First-principles data

At the MACE-MPA-0 (machine-learned potential) level, a (0 1 0)-oriented surface of AgGe2As3 (space group No. 9) (18.3 Å film) shows a surface energy of 0.4 J/m².
According to DFT-HSE06, a (0 1 0)-oriented surface of CaBa2F6 (space group No. 71) (8.9 Å film) has a surface energy of 1.2 J/m².
According to DFT-r2SCAN, the (100) surface of Ti3Ag (space group P4/nmm) (8.6 Å film) has a surface energy of 1.9 J/m².
At the WC level, a (0 0 1)-oriented surface of KAs (space group No. 19) (11.5 Å film) (remark: doubtful: it includes the strain energy of another functional's geometry) shows a surface energy of 0.2 J/m².
According to SevenNet-0 (machine-learned potential), a (1 0 0)-oriented surface of Au3Pd4Sc (space group No. 139) (4.1 Å film) has a surface energy of 1.3 J/m².
According to DFT (LDA), a (0 1 0)-oriented surface of InScLa2O6 (space group No. 14) (8.5 Å film) (remark: doubtful: it includes the strain energy of another functional's geometry) has a surface energy of 1.4 J/m².
At the r²SCAN+SOC level, a (11-20)-oriented surface of Pd2LaBaP2 (space group No. 164) (10.5 Å film) (remark: doubtful: it includes the strain energy of another functional's geometry) shows a surface energy of 1.1 J/m².
According to vdW-DF-C09, a (10-10)-oriented surface of Pt2ScLaGe2 (space group No. 164) (11.3 Å film) (remark: doubtful: it includes the strain energy of another functional's geometry) has a surface energy of 2.0 J/m².
At the DFT-PBEsol level, a (1 0 0)-oriented surface of AcOCl (space group No. 129) (4.2 Å film) shows a surface energy of 0.6 J/m².
At the HSE12 level, the (110) surface of Ru2PtNiAl4 (space group P4/mmm) (10.6 Å film) (remark: doubtful: it includes the strain energy of another functional's geometry) shows a surface energy of 2.2 J/m².
According to DFT-PBEsol, the (10-10) surface of ErAgSi (space group P-62m) (6.0 Å film) has a surface energy of 1.6 J/m².
According to r²SCAN+rVV10, a (1 1 0)-oriented surface of CoRuMgGe (space group No. 216) (6.3 Å film) (remark: doubtful: the cells may be in different spin or electronic states, so their differences needn't come from the stated change) has a surface energy of 1.7 J/m².
According to BLYP+D3(BJ), a (1 1 1)-oriented surface of Cs2GeBr6 (space group No. 225) (12.3 Å film) (remark: doubtful: it includes the strain energy of another functional's geometry) has a surface energy of 0.2 J/m².
At the PET-OMat-S (machine-learned potential) level, the (100) surface of Ni7In3 (space group C2/m) (6.5 Å film) shows a surface energy of 1.3 J/m².
According to DFT-PBEsol, the (11-20) surface of SrSnTeO6 (space group P312) (10.7 Å film) has a surface energy of 1.2 J/m².
According to vdW-DF-C09, a (1 1 0)-oriented surface of In3NP2 (space group No. 36) (11.5 Å film) (remark: doubtful: it includes the strain energy of another functional's geometry) has a surface energy of 0.7 J/m².
According to DFT-r2SCAN, a (1 1 0)-oriented surface of CsIF (space group No. 139) (12.3 Å film) has a surface energy of 0.1 J/m².
According to DFT-PBEsol, a (11-20)-oriented surface of GaCuMn (space group No. 187) (10.2 Å film) has a surface energy of 1.7 J/m².
At the r²SCAN+SOC level, a (0 0 1)-oriented surface of ZrGe3 (space group No. 63) (5.7 Å film) (remark: doubtful: it includes the strain energy of another functional's geometry) shows a surface energy of 1.1 J/m².
According to DFT-HSE06, a (11-20)-oriented surface of TaZr2SiC4 (space group No. 156) (5.1 Å film) (remark: doubtful: it includes the strain energy of another functional's geometry) has a surface energy of 1.7 J/m².
At the vdW-DF2 level, a (1 0 0)-oriented surface of Bi2O2Se (space group No. 15) (16.5 Å film) (remark: doubtful: it includes the strain energy of another functional's geometry) shows a surface energy of 0.3 J/m².
At the DFT-PBEsol level, the (010) surface of MgCdS2 (space group Pmmn) (15.9 Å film) shows a surface energy of 0.4 J/m².
At the MACE-MPA-0 (machine-learned potential) level, the (001) surface of BiRhO3 (space group Pnma) (10.6 Å film) shows a surface energy of 0.7 J/m².
At the DFT-r2SCAN level, a (1 1 0)-oriented surface of NiCo2Fe2 (space group No. 107) (3.5 Å film) shows a surface energy of 2.4 J/m².